CuAl$_{3}$P$_{2}$Te$_{2}$ (space group P-4m2) by r²SCAN => C$_{33}$ 102.0 GPa, C$_{44}$ 45.09 GPa, Voigt-Reuss-Hill Poisson ratio ν$_{VRH}$ 0.284, longitudinal wave velocity of the polycrystalline aggregate 5.457 km/s, v$_{t}$ (polycrystal) 2.995 km/s, elastic Debye temperature θ$_{D}$ 345.9 K
Al$_{3}$SbAs$_{2}$ (space group P-3m1) by PBEsol => C$_{33}$ 127.2 GPa, C$_{44}$ 45.23 GPa, Voigt-Reuss-Hill Poisson ratio ν$_{VRH}$ 0.290, longitudinal wave velocity of the polycrystalline aggregate 5.145 km/s, v$_{t}$ (polycrystal) 2.798 km/s, elastic Debye temperature θ$_{D}$ 343.7 K
Cu$_{5}$AgSe (space group P4/mmm) by PBEsol => C$_{33}$ 165.8 GPa, C$_{44}$ 29.51 GPa, Voigt-Reuss-Hill Poisson ratio ν$_{VRH}$ 0.391, longitudinal wave velocity of the polycrystalline aggregate 4.330 km/s, v$_{t}$ (polycrystal) 1.835 km/s, elastic Debye temperature θ$_{D}$ 256.9 K
VMnCo$_{6}$ (space group P-6m2) by PBEsol => C$_{33}$ 570.4 GPa, C$_{44}$ 128.3 GPa, Voigt-Reuss-Hill Poisson ratio ν$_{VRH}$ 0.274, longitudinal wave velocity of the polycrystalline aggregate 7.275 km/s, v$_{t}$ (polycrystal) 4.061 km/s, elastic Debye temperature θ$_{D}$ 621.4 K